At the r2SCAN meta-GGA level, LiIn(CN₂)₂ (space group Pbcn, no. 60) shows an energy offset between the first and second valence bands of 0.00 eV.